Q: What does PET-OMat-S (machine-learned potential) give for Cd2Hg5Te7 (R3m, no. 160)?
A: The V/N is 36.9 Å3/atom.

Q: What does r²SCAN give for HfMoP (P-62m, no. 189)?
A: The V/N is 15.6 Å3/atom.